a-SiO₂ (4.1 OH/nm²), reaction O-H* + O-Y(OH)2* → (O)2Y(OH)* + H2O (condensation; following O-H* + YCp3 → O-Y(C5H5)2* + CpH and then O-Y(C5H5)2* + H2O → O-Y(C5H5)(OH)* + CpH and then O-Y(C5H5)(OH)* + H2O → O-Y(OH)2* + CpH; the grafted Y is bonded to two O and one OH of the surface), A_cell = 1.45 nm² by transition-state theory on HSE06-D3(BJ)//r2SCAN+rVV10 (remark: not checked against measurements; a surface group had already gained or lost an atom, unlike in the equation; may be largely strain; one patch of a glass that a learned potential made; the products lie above the transition state; the starting fragment isn't quite the equation's; this method's largest rise lies between other states) => log₁₀(kf / s⁻¹) from the initial state, T = 100 °C 10.9, log₁₀(kf / s⁻¹) from the initial state, T = 200 °C 11.1, log₁₀(kf / s⁻¹) from the initial state, T = 300 °C 11.2, log₁₀(kf / s⁻¹) from the initial state, T = 400 °C 11.3
bromine-passivated Ge(100)-2×1 surface with one bromine atom on each dimer atom, etch step (*Ge)GeBr3 + HBr(g) → *GeH + GeBr4(g) (HBr breaking the last Ge-Ge back bond; once the site has reacted with 2 Br2), A_cell = 1.28 nm² by transition-state theory on rev-vdW-DF2//r2SCAN+rVV10 (remark: r2SCAN+rVV10 missed its lab check on barriers; a barrierless path may exist; a higher saddle may lie on the way; includes the strain of a crowded layer; other bonds change too; the saddle covers only a later part of the step) => log₁₀[k(25 °C)/s⁻¹] for crossing the barrier from the path's starting point -1.9, log₁₀[k(250 °C)/s⁻¹] for crossing the barrier from the path's starting point 3.6, log₁₀[k(600 °C)/s⁻¹] for crossing the barrier from the path's starting point 6.6
otherwise clean Si₀.₅Ge₀.₅(001)-(2×1) coherently strained to Si (−2.0% strain), reaction BH2* → BH* + H* (decomposition of an adsorbed fragment; the group's H moves to a surface Si atom that is three or more bonds from its site, and its B atom bonds to a surface Si atom that is two bonds from its site) at the two atoms of one dimer (Si-BH2 and Si-H), in-plane supercell area 2.36 nm² by transition-state theory on rev-vdW-DF2//r2SCAN+rVV10 (remark: r2SCAN+rVV10 missed its lab check on barriers; a state with two lone dangling bonds may have a lower, spin-polarized form; one random arrangement of the alloy; the surface rearranged as it relaxed) => log10 k (k in s⁻¹) at 400 °C -0.7, log10 k (k in s⁻¹) at 600 °C 2.6
otherwise H-covered Si(110), reaction C2H4(g) → C2H4* (addition to dangling bonds; one C atom bonds to each site) at two top atoms that face each other across a trough (bare Si and bare Si), 1.25 nm² cell by transition-state theory on rev-vdW-DF2//r2SCAN+rVV10 (remark: r2SCAN+rVV10 missed its lab check on barriers; the saddle may be that of another motion) => log10 of the rate constant in s⁻¹ from the adsorbed state at 800 °C 10.5, log10 of the rate constant in s⁻¹ from the adsorbed state at 1000 °C 10.8
bare InN(0001)-2×2 surface with In adatoms, reaction C3H8(g) → CH(CH3)2* + H* (dissociative adsorption; CH(CH3)2 goes to the In adatom and H to the In rest atom) at an adatom and the nearest rest atom (bare In and bare In), in-plane supercell area 1.30 nm² by transition-state theory on HSE06-D3(BJ)//r2SCAN+rVV10 (remark: r2SCAN+rVV10 missed its lab check on barriers; its electronic state is in doubt; the path was followed in a higher electronic state; the surface has already gained unpaired spins) => log10 of the rate constant in s⁻¹ from the adsorbed state at 400 °C -1.0, log10 of the rate constant in s⁻¹ from the adsorbed state at 550 °C 1.3, log10 of the rate constant in s⁻¹ from the adsorbed state at 700 °C 3.0
bare monoclinic ZrO2(-111), ligand transfer O* + TiF4 → O-TiF3* + F*, which hands F to a top Zr atom (originally bonded to 6 O), 1.33 nm² cell by transition-state theory on HSE06-D3(BJ)//r2SCAN+rVV10 (remark: not checked against measurements; this method's largest rise lies between other states) => log10 of the rate constant (s⁻¹) from the adsorbed state at 150 °C 10.3, log10 of the rate constant (s⁻¹) from the adsorbed state at 250 °C 11.0, log10 of the rate constant (s⁻¹) from the adsorbed state at 350 °C 11.4
clean tungsten (110) surface, reaction WF4* → WF3* + F* (further dissociation; following WF6 → WF5* + F* and then WF5* → WF4* + F*; the grafted W is bonded to four W of the surface), in-plane supercell area 1.13 nm² by transition-state theory on rev-vdW-DF2//r2SCAN+rVV10 (remark: not checked against measurements) => log10 k (k in s⁻¹) at 100 °C 3.9, log10 k (k in s⁻¹) at 200 °C 5.8, log10 k (k in s⁻¹) at 300 °C 7.1, log10 k (k in s⁻¹) at 400 °C 7.9
clean copper (111) surface, reaction WCl4* → WCl3* + Cl* (further dissociation; following WCl5 → WCl4* + Cl*; the grafted W is bonded to seven Cu of the surface), in-plane supercell area 0.88 nm² by transition-state theory on r2SCAN+rVV10 (remark: not checked against measurements) => log10 k (k in s⁻¹) at 100 °C 8.6, log10 k (k in s⁻¹) at 200 °C 9.6, log10 k (k in s⁻¹) at 300 °C 10.3, log10 k (k in s⁻¹) at 400 °C 10.7
unpassivated clean AlSb(110) surface, reaction PH2C(CH3)3(g) → PHC(CH3)3* + H* (dissociative adsorption; PHC(CH3)3 goes to the Al atom and H to the Sb atom) at two bonded surface atoms (bare Al and bare Sb), in-plane supercell area 1.61 nm² by transition-state theory on RPBE//r2SCAN+rVV10 (remark: r2SCAN+rVV10 missed its lab check on barriers) => log10 of the rate constant in s⁻¹ from the adsorbed state at 400 °C 2.7, log10 of the rate constant in s⁻¹ from the adsorbed state at 550 °C 4.6, log10 of the rate constant in s⁻¹ from the adsorbed state at 700 °C 5.9
hydroxylated α-Al2O3(0001), with 15.3 bridging OH per nm², reaction O-H* + BEt3 → O-BEt2* + C2H6 (first ligand exchange), 1.37 nm² cell by transition-state theory on HSE06-D3(BJ)//r2SCAN+rVV10 (remark: r2SCAN+rVV10 missed its lab check on barriers; a higher saddle may lie on the way; other bonds change too) => log10 of the rate constant (s⁻¹) for reaction from the adsorbed state at 100 °C -7.7, log10 of the rate constant (s⁻¹) for reaction from the adsorbed state at 200 °C -3.4, log10 of the rate constant (s⁻¹) for reaction from the adsorbed state at 300 °C -0.6, log10 of the rate constant (s⁻¹) for reaction from the adsorbed state at 400 °C 1.3
diamond(001)-2×1, otherwise covered with H, reaction SiH3* → SiH2* + H* (decomposition of an adsorbed fragment; the group's H moves to a surface C atom that is bonded to its site) at the two atoms of one dimer (C-SiH3 and bare C), in-plane supercell area 1.01 nm² by transition-state theory on ωB97M-V//r2SCAN+rVV10 with a CCSD(T) cluster correction (remark: r2SCAN+rVV10 missed its lab check on barriers) => log10 k (k in s⁻¹) at 700 °C 7.5, log10 k (k in s⁻¹) at 900 °C 8.4, log10 k (k in s⁻¹) at 1100 °C 9.1
m-HfO₂(-111) carrying 2.3 terminal OH/nm², 2.3 bridging OH/nm² and 2.3 H₂O/nm², reaction O-H* + AlMe3 → O-AlMe2* + CH4 (first ligand exchange), in-plane supercell area 1.31 nm² by transition-state theory on ωB97M-V//r2SCAN+rVV10 (remark: r2SCAN+rVV10 missed its lab check on barriers; other bonds change too) => log10 of the rate constant in s⁻¹ from the adsorbed state at 100 °C 5.8, log10 of the rate constant in s⁻¹ from the adsorbed state at 200 °C 7.4, log10 of the rate constant in s⁻¹ from the adsorbed state at 300 °C 8.5, log10 of the rate constant in s⁻¹ from the adsorbed state at 400 °C 9.2
bilayer-stepped 4H-SiC(000-1), otherwise H-saturated, reaction SiH2Cl* + H* → SiH2* + HCl(g) (elimination from an adsorbed fragment; the group's Cl leaves with the other site's H, and its Si atom bonds to that site) at an atom of a step's edge and a top atom bonded to it (Si-SiH2Cl and C-H), in-plane supercell area 2.62 nm² by transition-state theory on ωB97M-V//r2SCAN+rVV10 (remark: not checked against measurements; the products lie above the transition state) => log10 k (k in s⁻¹) at 1100 °C 2.0, log10 k (k in s⁻¹) at 1350 °C 3.7, log10 k (k in s⁻¹) at 1600 °C 4.9
hydroxylated (001) surface of anatase TiO₂, bearing 4.7 terminal OH groups per square nanometre, reaction O-H* + O-Ti(OMe)3* → (O)2Ti(OMe)2* + MeOH (later ligand exchange; following O-H* + Ti(OMe)4 → O-Ti(OMe)3* + MeOH; the grafted Ti is bonded to one O and one OH of the surface), in-plane supercell area 1.28 nm² by transition-state theory on ωB97M-V//r2SCAN+rVV10 (remark: r2SCAN+rVV10 missed its lab check on barriers; may be largely strain; the products lie above the transition state) => log10 k (k in s⁻¹) at 100 °C 1.7, log10 k (k in s⁻¹) at 200 °C 3.8, log10 k (k in s⁻¹) at 300 °C 5.2, log10 k (k in s⁻¹) at 400 °C 6.2
otherwise bare AlN(10-10), reaction Ga(CH3)2* → GaCH3* + CH3* (decomposition of an adsorbed fragment; the group's CH3 moves to a surface Al atom that is three or more bonds from its site, and its Ga atom bonds to a surface N atom that is two bonds from its site) at two bonded surface atoms (Al-H and N-Ga(CH3)2), in-plane supercell area 1.23 nm² by transition-state theory on rev-vdW-DF2//r2SCAN+rVV10 (remark: r2SCAN+rVV10 missed its lab check on barriers) => log10 k (k in s⁻¹) at 1100 °C 11.5, log10 k (k in s⁻¹) at 1350 °C 11.6, log10 k (k in s⁻¹) at 1600 °C 11.7
β-Si₃N₄(0001) (NH₂: 6.0/nm², NH: 6.0/nm²), reaction N-H* + Ti(OMe)4 → N-Ti(OMe)3* + MeOH (first ligand exchange), A_cell = 1.50 nm² by transition-state theory on r2SCAN+rVV10 (remark: this method missed its lab check on barriers; the products lie above the transition state) => log10 of the rate constant (s⁻¹) for reaction from the adsorbed state at 100 °C 5.4, log10 of the rate constant (s⁻¹) for reaction from the adsorbed state at 200 °C 7.1, log10 of the rate constant (s⁻¹) for reaction from the adsorbed state at 300 °C 8.2, log10 of the rate constant (s⁻¹) for reaction from the adsorbed state at 400 °C 8.9
clean aluminum (111) surface, reaction Pt(MeCp)Me3 → Pt(MeCp)Me2* + Me* (dissociative adsorption), in-plane supercell area 1.10 nm² by transition-state theory on r2SCAN+rVV10 (remark: this method missed its lab check on barriers; a barrierless path may exist; a higher saddle may lie on the way; a lower path may exist) => log10 of the rate constant in s⁻¹ from the adsorbed state at 100 °C 10.5, log10 of the rate constant in s⁻¹ from the adsorbed state at 200 °C 11.1, log10 of the rate constant in s⁻¹ from the adsorbed state at 300 °C 11.5, log10 of the rate constant in s⁻¹ from the adsorbed state at 400 °C 11.7
hydroxylated ZnO(10-10) (wurtzite) with 3.0 terminal OH, 3.0 bridging OH and 3.0 H₂O per square nanometre, reaction O-H* + AlMe3 → O-AlMe2* + CH4 (first ligand exchange), in-plane supercell area 1.34 nm² by transition-state theory on HSE06-D3(BJ)//r2SCAN+rVV10 (remark: r2SCAN+rVV10 missed its lab check on barriers) => log10 of the rate constant in s⁻¹ from the adsorbed state at 100 °C 6.3, log10 of the rate constant in s⁻¹ from the adsorbed state at 200 °C 7.8, log10 of the rate constant in s⁻¹ from the adsorbed state at 300 °C 8.8, log10 of the rate constant in s⁻¹ from the adsorbed state at 400 °C 9.4
bixbyite In₂O₃(111) ALD starting surface with 3.4 bridging hydroxyls (OH) per nm², reaction OH* + MeOH → OMe* + H2O (surface group's replacement), in-plane supercell area 1.78 nm² by transition-state theory on r2SCAN+rVV10 (remark: not checked against measurements; the barrier may be largely the molecule's release from another site; the products lie above the transition state) => log10 of the rate constant in s⁻¹ from the adsorbed state at 100 °C 6.3, log10 of the rate constant in s⁻¹ from the adsorbed state at 200 °C 7.6, log10 of the rate constant in s⁻¹ from the adsorbed state at 300 °C 8.5, log10 of the rate constant in s⁻¹ from the adsorbed state at 400 °C 9.2
otherwise bare AlAs(110), reaction C2H5* + H* → C2H6(g) (recombinative desorption) at two top atoms that face each other across a trough (Al-C2H5 and As-H), in-plane supercell area 1.36 nm² by transition-state theory on r2SCAN+rVV10 (remark: this method missed its lab check on barriers) => log10 k (k in s⁻¹) at 400 °C 5.9, log10 k (k in s⁻¹) at 550 °C 7.1, log10 k (k in s⁻¹) at 700 °C 7.9
clean Ge(001) 2×1, reaction AsH2C(CH3)3(g) → AsHC(CH3)3* + H* (dissociative adsorption; AsHC(CH3)3 goes to the Ge atom and H to the Sn atom) at neighbouring atoms of two dimers in one row (bare Ge and bare Sn), in-plane supercell area 2.56 nm² by transition-state theory on rev-vdW-DF2//r2SCAN+rVV10 (remark: r2SCAN+rVV10 missed its lab check on barriers) => log10 of the rate constant in s⁻¹ from the adsorbed state at 300 °C 7.0, log10 of the rate constant in s⁻¹ from the adsorbed state at 400 °C 7.8, log10 of the rate constant in s⁻¹ from the adsorbed state at 500 °C 8.4
HfF4(100), ligand transfer F* + In(CH3)3 → CH3* + InF(CH3)2, which hands CH3 to a top Hf atom (originally bonded to 6 F), 1.52 nm² cell by transition-state theory on r2SCAN+rVV10 (remark: this method missed its lab check on barriers; the products lie above the transition state) => log10 of the rate constant (s⁻¹) from the adsorbed state at 150 °C 11.9, log10 of the rate constant (s⁻¹) from the adsorbed state at 250 °C 12.0, log10 of the rate constant (s⁻¹) from the adsorbed state at 350 °C 12.1
Ru(10-10) with its terrace covered by 9.8 O per nm², etch step *RuO + *O → RuO2(g) (the Ru is an adatom, and takes O from the terrace), 0.92 nm² slab cell by transition-state theory on r2SCAN+rVV10 (remark: not checked against measurements; another form of the site takes a further ligand with no barrier; r2SCAN+rVV10's magnetism here may be an artefact; the products lie above the transition state) => log10 k for crossing the barrier at 25 °C (k in s⁻¹) 8.1, log10 k for crossing the barrier at 250 °C (k in s⁻¹) 10.2, log10 k for crossing the barrier at 600 °C (k in s⁻¹) 11.3